When Li2AlIrO4 [P2/m] (+2% biaxial strain in the (100) plane) is calculated with MACE-MPA-0 (machine-learned potential), the elastic strain energy is 8.022 meV atom⁻¹ and the average in-plane stress (tensile positive) is 6.840 GPa.
We ran r²SCAN on rhombohedral Ga₂Al₃P₃As₂ [R3m] (biaxially strained by -1% in the (0001) plane) and found that its elastic strain energy is 2.598 meV atom⁻¹ and its average in-plane stress (tensile positive) is -1.977 GPa.
We ran r²SCAN on orthorhombic TiGeSi₂O₈ [Immm] (biaxially strained by +1.6% in the (001) plane, cell otherwise fixed) and found that its elastic strain energy is 11.23 meV atom⁻¹ and its average in-plane stress (tensile positive) is 12.27 GPa.
When cubic CuBC₄N₄ [P-43m] (biaxially strained by -0.8% in the (001) plane) is calculated with r²SCAN, the elastic strain energy is 0.152 meV atom⁻¹ and the average in-plane stress (tensile positive) is -0.194 GPa.